Simulation summary

vdW-DF3-opt2 predicts that Sn2Au3Pd2 (001) [C2/m] (7.7 Å thin film) has a calculated band-gap energy of 0.0 eV.
PBEsol+D3(BJ) predicts that a 2D form of SnTeS4 [P2/m] (4-layer-thick film) has a conduction band minimum below the vacuum level of 5.2 eV.